{"compound": "OsAl2", "space_group": "P6222", "method": "r²SCAN", "magnetic moment [μB/atom]": 0.00}
{"compound": "SmYN2", "space_group": "R-3m", "method": "HSE", "remark": "4f levels left out", "calculated least direct gap [eV]": 1.11}